Relaxed structures from a DFT study of Al on Zr's site next to interstitial H in HfZrO4 (Pc)

They can include metastable forms and reference structures, such as a clean host or a free molecule. Learned potentials proposed many of the starting structures, and made any amorphous part.

A periodic cell (AlHHf24O96Zr23, charge -2), relaxed in HSE06:
145
Lattice="-5.2731 -10.1022 5.0861 -5.25 5.0511 -10.1482 5.2808 -5.0511 -10.1641" pbc="T T T"
Al -0.481 -1.201 -17.501
O -1.446 -4.913 -16.465
O -1.443 0.127 -16.485
O -0.744 -2.19 -15.935
Hf 0.203 -3.916 -15.315
Hf -2.443 -6.269 -15.204
Hf -2.468 -1.204 -15.195
O -1.194 -4.877 -13.957
O -1.189 0.181 -13.969
O -3.819 -5.23 -13.95
O -3.82 -0.169 -13.942
O -4.533 -7.888 -13.438
O -1.906 -7.249 -13.408
O -4.547 -2.869 -13.421
O 0.708 -2.869 -13.398
O -1.939 -2.177 -13.399
Zr -2.782 -8.949 -12.698
Zr -5.394 -6.235 -12.676
Zr -0.132 -6.213 -12.692
Zr -2.768 -3.881 -12.682
Zr 2.466 -3.865 -12.682
Zr -0.156 -1.21 -12.699
Zr -2.771 1.203 -12.685
O -4.173 -10.337 -11.556
O -1.432 -9.933 -11.42
O -4.032 -5.231 -11.393
O 1.223 -5.235 -11.382
O -1.409 -4.878 -11.407
O 3.857 -4.861 -11.379
O -4.052 -0.156 -11.414
O -1.422 0.187 -11.424
O -3.354 -7.942 -10.872
O -5.985 -7.276 -10.9
O -0.713 -7.25 -10.868
O 1.917 -2.856 -10.872
O -3.336 -2.833 -10.886
O -5.98 -2.184 -10.885
O -0.718 -2.196 -10.88
O -3.356 2.222 -10.877
Hf -5.089 -8.983 -10.207
Hf -5.104 1.193 -10.179
Hf -2.457 -11.278 -10.147
Hf 0.19 -8.925 -10.149
Hf -2.448 -6.249 -10.148
Hf 2.868 -6.227 -10.084
Hf 0.186 -3.868 -10.139
Hf -5.049 -3.822 -10.109
Hf -2.442 -1.144 -10.124
O -3.835 -10.28 -8.932
O -1.199 -9.925 -8.89
O -3.809 -5.218 -8.875
O 1.466 -5.207 -8.871
O -6.434 -4.871 -8.898
O -1.181 -4.884 -8.887
O -3.846 -0.072 -8.907
O -1.134 0.113 -8.934
O -6.502 0.29 -8.901
O 4.186 -4.961 -8.81
H -4.093 3.436 -8.661
O -4.55 -7.925 -8.376
O -7.166 -2.145 -8.361
O -4.618 2.673 -8.352
O -1.931 -12.27 -8.327
O 0.7 -7.921 -8.341
O -7.185 -7.216 -8.337
O -1.927 -7.236 -8.343
O 0.718 -2.866 -8.343
O -4.511 -2.813 -8.346
O -1.917 -2.177 -8.343
O 3.308 -7.177 -8.219
Zr -0.149 -11.301 -7.604
Zr -2.797 -8.921 -7.624
Zr 2.475 -8.906 -7.601
Zr -5.384 -6.236 -7.636
Zr -0.151 -6.23 -7.604
Zr 2.498 -3.863 -7.605
Zr -8.035 -3.827 -7.619
Zr -2.794 -3.837 -7.587
Zr -0.148 -1.16 -7.623
Zr -5.374 -1.005 -7.551
Zr -2.977 1.22 -7.452
O -4.051 -10.293 -6.361
O -9.303 -5.223 -6.381
O -6.639 -4.845 -6.362
O 1.199 -10.277 -6.336
O -1.421 -9.921 -6.342
O -4.037 -5.259 -6.336
O 1.207 -5.24 -6.327
O -1.399 -4.884 -6.343
O -1.355 0.191 -6.333
O -3.905 -0.433 -6.191
O -8.627 -2.838 -5.85
O -0.709 -12.306 -5.799
O -3.334 -7.921 -5.81
O 1.894 -7.924 -5.778
O -5.943 -7.266 -5.841
O -0.716 -7.25 -5.805
O 1.932 -2.869 -5.799
O -0.693 -2.207 -5.813
O -3.272 -2.951 -5.727
O -5.972 -2.197 -5.749
O -3.339 2.16 -5.658
Hf -2.436 -11.291 -5.083
Hf -5.085 -8.95 -5.072
Hf 0.169 -8.934 -5.076
Hf -7.625 -6.215 -5.116
Hf -2.456 -6.226 -5.079
Hf -5.055 -3.856 -5.063
Hf 0.179 -3.878 -5.075
Hf 0.19 -14.023 -5.042
Hf -2.396 -1.188 -5.043
O -8.9 -5.079 -3.965
O -3.796 -10.279 -3.82
O -1.189 -9.937 -3.807
O -3.792 -5.241 -3.79
O -6.368 -4.894 -3.807
O -1.185 -4.879 -3.808
O -1.185 0.188 -3.784
O -3.826 -0.189 -3.746
O -1.917 -12.304 -3.286
O -4.555 -7.936 -3.281
O -7.221 -7.219 -3.288
O -1.917 -7.243 -3.28
O 0.712 -2.853 -3.28
O -4.548 -2.869 -3.228
O -1.909 -2.193 -3.231
Zr -2.773 -8.922 -2.537
Zr -5.441 -6.274 -2.53
Zr -0.154 -6.239 -2.538
Zr -2.797 -3.862 -2.518
Zr -0.146 -1.171 -2.524
O -4.019 -10.292 -1.274
O -1.41 -9.92 -1.265
O -4.063 -5.224 -1.251
O -1.405 -4.861 -1.261
O -3.363 -7.893 -0.744
O -5.999 -7.242 -0.71
O -3.334 -2.86 -0.663
O -0.732 -2.192 -0.737
Hf -2.449 -11.271 -0.002
Hf -5.092 -8.936 -0.015
Hf -2.462 -6.219 0.022
O -3.821 -10.259 1.242
O -3.85 -5.228 1.282
O -4.565 -7.906 1.781
